First-principles data

According to r2SCAN shifted to the HSE06 gap, Ba$_{3}$AgBiO$_{6}$ [R$\bar{3}$c, No. 167] has an onset of direct absorption at 1 per μm of 3.28 eV, a theoretical onset above band gap of 0.56 eV, an onset of direct absorption at 10 per μm of 4.22 eV, a direct absorption at 589 nm of 0.00 per μm and an efficiency of an ideal solar cell 0.5 μm thick by direct absorption of 2.3 %.

At the r2SCAN shifted to the HSE06 gap level, K2BaNpO5 [Immm] shows an onset of direct absorption at 1 per μm of 4.96 eV, a theoretical onset above band gap of 0.90 eV, an onset of direct absorption at 10 per μm of 5.06 eV, a direct absorption at 589 nm of 0.00 per μm and an efficiency of an ideal solar cell 0.5 μm thick by direct absorption of 0.0 %.

At the r2SCAN shifted to the HSE06 gap level, calcium orthotellurate [P2$_{1}$/c, No. 14] shows an onset of direct absorption at 1 per μm of 5.96 eV, a theoretical onset above band gap of 0.51 eV, an onset of direct absorption at 10 per μm of 6.21 eV, a direct absorption at 589 nm of 0.00 per μm and an efficiency of an ideal solar cell 0.5 μm thick by direct absorption of 0.0 %.

At the r2SCAN+U shifted to the HSE06 gap level, Na$_{3}$MnCr$_{3}$O$_{8}$ [R$\bar{3}$m, No. 166] shows an onset of direct absorption at 1 per μm of 3.22 eV, a theoretical onset above band gap of 0.06 eV, an onset of direct absorption at 10 per μm of 3.60 eV, a direct absorption at 589 nm of 0.00 per μm and an efficiency of an ideal solar cell 0.5 μm thick by direct absorption of 2.6 %.

According to r2SCAN+rVV10 shifted to the HSE06 gap, Tl$_{6}$SnBr$_{8}$ [R$\bar{3}$, No. 148] has an onset of direct absorption at 1 per μm of 3.28 eV, a theoretical onset above band gap of 0.04 eV, an onset of direct absorption at 10 per μm of 3.37 eV, a direct absorption at 589 nm of 0.00 per μm and an efficiency of an ideal solar cell 0.5 μm thick by direct absorption of 2.3 %.

According to r2SCAN+rVV10 shifted to the HSE06 gap, KYb(C$_{2}$O$_{4}$)$_{2}$·4H$_{2}$O [C2/c, No. 15] has an onset of direct absorption at 1 per μm of 4.82 eV, a theoretical onset above band gap of 0.20 eV, an onset of direct absorption at 10 per μm of 5.36 eV, a direct absorption at 589 nm of 0.00 per μm and an efficiency of an ideal solar cell 0.5 μm thick by direct absorption of 0.0 %.

According to r2SCAN shifted to the HSE06 gap, Rb$_{4}$Ac$_{3}$InO$_{8}$ [R$\bar{3}$m, No. 166] has an onset of direct absorption at 1 per μm of 3.34 eV, a theoretical onset above band gap of 0.44 eV, an onset of direct absorption at 10 per μm of 4.70 eV, a direct absorption at 589 nm of 0.00 per μm and an efficiency of an ideal solar cell 0.5 μm thick by direct absorption of 3.1 %.

At the r2SCAN shifted to the HSE06 gap level, CdPdF$_{4}$ [I4/mcm, No. 140] shows an onset of direct absorption at 1 per μm of 3.51 eV, a theoretical onset above band gap of 0.14 eV, an onset of direct absorption at 10 per μm of 6.78 eV, a direct absorption at 589 nm of 0.00 per μm and an efficiency of an ideal solar cell 0.5 μm thick by direct absorption of 1.2 %.

According to r2SCAN+rVV10 shifted to the HSE06 gap, C$_{10}$H$_{6}$Br$_{4}$Cl$_{2}$CoN$_{2}$ [P$\bar{4}$b2, No. 117] has an onset of direct absorption at 1 per μm of 4.42 eV, a theoretical onset above band gap of 0.39 eV, an onset of direct absorption at 10 per μm of 6.04 eV, a direct absorption at 589 nm of 0.00 per μm and an efficiency of an ideal solar cell 0.5 μm thick by direct absorption of 0.0 %.

According to r2SCAN+rVV10 shifted to the HSE06 gap, CaH$_{4}$I$_{2}$O$_{10}$·4H$_{2}$O [C2/c, No. 15] has an onset of direct absorption at 1 per μm of 4.60 eV, a theoretical onset above band gap of 0.25 eV, an onset of direct absorption at 10 per μm of 5.25 eV, a direct absorption at 589 nm of 0.00 per μm and an efficiency of an ideal solar cell 0.5 μm thick by direct absorption of 0.0 %.

At the r2SCAN shifted to the HSE06 gap level, CaMg$_{30}$ZnO$_{32}$ [P4/mmm, No. 123] shows an onset of direct absorption at 1 per μm of 6.40 eV, a theoretical onset above band gap of 0.38 eV, an onset of direct absorption at 10 per μm of 6.91 eV, a direct absorption at 589 nm of 0.00 per μm and an efficiency of an ideal solar cell 0.5 μm thick by direct absorption of 0.0 %.

At the r2SCAN shifted to the HSE06 gap level, holmium thiophosphate [I4$_{1}$/acd, No. 142] (remark: 4f levels left out) shows an onset of direct absorption at 1 per μm of 3.27 eV, a theoretical onset above band gap of 0.07 eV, an onset of direct absorption at 10 per μm of 4.15 eV, a direct absorption at 589 nm of 0.00 per μm and an efficiency of an ideal solar cell 0.5 μm thick by direct absorption of 2.2 %.

At the r2SCAN shifted to the HSE06 gap level, TlPdRhF6 [P312] shows an onset of direct absorption at 1 per μm of 3.19 eV, a theoretical onset above band gap of 0.00 eV, an onset of direct absorption at 10 per μm of 3.37 eV, a direct absorption at 589 nm of 0.00 per μm and an efficiency of an ideal solar cell 0.5 μm thick by direct absorption of 2.1 %.

According to r2SCAN+rVV10 shifted to the HSE06 gap, LiPuI$_{4}$ [P2/m, No. 10] has an onset of direct absorption at 1 per μm of 2.96 eV, a theoretical onset above band gap of 0.24 eV, an onset of direct absorption at 10 per μm of 4.90 eV, a direct absorption at 589 nm of 0.00 per μm and an efficiency of an ideal solar cell 0.5 μm thick by direct absorption of 3.3 %.

According to r2SCAN shifted to the HSE06 gap, Ba3ZrSn2O9 [P-3m1] has an onset of direct absorption at 1 per μm of 4.91 eV, a theoretical onset above band gap of 0.43 eV, an onset of direct absorption at 10 per μm of 5.62 eV, a direct absorption at 589 nm of 0.00 per μm and an efficiency of an ideal solar cell 0.5 μm thick by direct absorption of 0.0 %.

According to r2SCAN+rVV10 shifted to the HSE06 gap, C14H20N2NaO2P [Cc] has an onset of direct absorption at 1 per μm of 3.85 eV, a theoretical onset above band gap of 0.00 eV, an onset of direct absorption at 10 per μm of 3.86 eV, a direct absorption at 589 nm of 0.00 per μm and an efficiency of an ideal solar cell 0.5 μm thick by direct absorption of 0.2 %.

According to r2SCAN+rVV10 shifted to the HSE06 gap, Cs$_{2}$Zn$_{3}$Se$_{4}$ [Ibam, No. 72] has an onset of direct absorption at 1 per μm of 3.41 eV, a theoretical onset above band gap of 0.03 eV, an onset of direct absorption at 10 per μm of 4.26 eV, a direct absorption at 589 nm of 0.00 per μm and an efficiency of an ideal solar cell 0.5 μm thick by direct absorption of 1.6 %.

At the r2SCAN+rVV10 shifted to the HSE06 gap level, C$_{12}$H$_{26}$Br$_{2}$N$_{2}$O$_{2}$ [P$\bar{1}$, No. 2] shows an onset of direct absorption at 1 per μm of 6.47 eV, a theoretical onset above band gap of 0.06 eV, an onset of direct absorption at 10 per μm of 6.91 eV, a direct absorption at 589 nm of 0.00 per μm and an efficiency of an ideal solar cell 0.5 μm thick by direct absorption of 0.0 %.

At the r2SCAN+rVV10 shifted to the HSE06 gap level, Cs$_{2}$GeOSeS [C2/m, No. 12] shows an onset of direct absorption at 1 per μm of 3.91 eV, a theoretical onset above band gap of 0.30 eV, an onset of direct absorption at 10 per μm of 4.37 eV, a direct absorption at 589 nm of 0.00 per μm and an efficiency of an ideal solar cell 0.5 μm thick by direct absorption of 0.1 %.

At the r2SCAN+rVV10 shifted to the HSE06 gap level, RbPbAsCl$_{6}$ [P312, No. 149] shows an onset of direct absorption at 1 per μm of 4.06 eV, a theoretical onset above band gap of 0.11 eV, an onset of direct absorption at 10 per μm of 4.29 eV, a direct absorption at 589 nm of 0.00 per μm and an efficiency of an ideal solar cell 0.5 μm thick by direct absorption of 0.0 %.

At the r2SCAN+U shifted to the HSE06 gap level, CaCoF$_{6}$ [R$\bar{3}$, No. 148] shows an onset of direct absorption at 1 per μm of 3.86 eV, a theoretical onset above band gap of 0.17 eV, an onset of direct absorption at 10 per μm of 4.76 eV, a direct absorption at 589 nm of 0.00 per μm and an efficiency of an ideal solar cell 0.5 μm thick by direct absorption of 0.1 %.

At the r2SCAN shifted to the HSE06 gap level, K$_{3}$DyHo$_{2}$O$_{6}$ [C2/m, No. 12] (remark: 4f levels left out) shows an onset of direct absorption at 1 per μm of 5.76 eV, a theoretical onset above band gap of 0.19 eV, an onset of direct absorption at 10 per μm of 5.89 eV, a direct absorption at 589 nm of 0.00 per μm and an efficiency of an ideal solar cell 0.5 μm thick by direct absorption of 0.0 %.

At the r2SCAN shifted to the HSE06 gap level, h-BN-type zinc(II) oxide shows an onset of direct absorption at 1 per μm of 2.82 eV, a theoretical onset above band gap of 0.09 eV, an onset of direct absorption at 10 per μm of 3.90 eV, a direct absorption at 589 nm of 0.00 per μm and an efficiency of an ideal solar cell 0.5 μm thick by direct absorption of 6.5 %.

According to r2SCAN+U shifted to the HSE06 gap, La3FeO6 [Cmc21] has an onset of direct absorption at 1 per μm of 4.86 eV, a theoretical onset above band gap of 0.56 eV, an onset of direct absorption at 10 per μm of 5.00 eV, a direct absorption at 589 nm of 0.00 per μm and an efficiency of an ideal solar cell 0.5 μm thick by direct absorption of 0.0 %.